First-principles data

With GLLB-SC, we obtain for marcasite-type FeSe2 (Pnnm) (-1% uniaxial strain parallel to [001]) a theoretical min. direct gap of 1.506 eV.